Simulation summary

| Formula | Symmetry | Theory | Result |
|---|---|---|---|
| half-Heusler TiCoSb | F-43m, No. 216 | r2SCAN meta-GGA | distance to the next valence band 0.00 eV |
| TiTaMoGa | P4mm, No. 99 | r2SCAN meta-GGA | quadrupole coupling size (Ta) 298 MHz; highest NQR line (Ta) 63.9 MHz; field gradient Vzz (Mo) 7.25 ×10²¹ V/m²; field gradient's asymmetry (Mo) 0.00; quadrupole coupling size (Mo) 3.86 MHz; highest NQR line (Mo) 1.16 MHz |
| Bi3B7O12 | P-1 | r2SCAN meta-GGA | distance to the next valence band 0.57 eV |
| PbY2Br2 | R-3m, No. 166 | r²SCAN+rVV10 | hole mass (in the ab plane) 0.51 m_e; hole mass (along c) 10 m_e |